Computed values

crystal; symmetry; system; functional; CBM depth below vacuum [eV]
ZrRhAs; F-43m, cubic; (110) surface, d_slab = 10.7 Å; HLE17; 4.27
Rb2Co2NiS4; Fmmm, orthorhombic; (110) surface, d_slab = 9.8 Å; r²SCAN; 3.33